Calculated properties

Q: What does HSE06@PBE give for NaCaHfNbO6 in F-43m (at the lattice parameters of NaSrHfNbO6)?
A: The computed smallest direct gap is 4.409 eV.

Measurements on unstrained SnTe (NaCl type, Fm-3m) find a band gap of 0.18 eV (at L).
Q: What does TASK give for NaCl-type stannous telluride (-2.4% [001] uniaxial strain, lateral dimensions fixed)?
A: The computed smallest direct gap is 0.288 eV.

Q: What does HSE06 give for ordered Hf0.5Zr0.25Ti0.25O2 in Pm?
A: The computed smallest direct gap is 5.274 eV.

Q: What does HISS give for ordered SnTe0.25S1.75 in P3m1 ((0001) in-plane biaxial strain of +3%, no out-of-plane cell relaxation)?
A: The computed smallest direct gap is 1.889 eV and the hole mass (harmonic mean over directions) is 0.559 m_e.

Task: estimate the LDA result for AgNCO in Cmcm (at 8 GPa).
Answer: computed smallest direct gap 1.967 eV

Q: What does HSE06 give for Ag2HgGeSOTe2 in P1 (-1% biaxial strain in the (001) plane)?
A: The computed smallest direct gap is 0.302 eV.

Q: What does HISS give for ordered TaNiAl0.5In0.5 in P-4m2?
A: The computed smallest direct gap is 0.341 eV.

Task: estimate the r2SCAN+SOC result for lead zinc telluride (Pb3Zn4Te7) in Cm.
Answer: computed smallest direct gap 1.097 eV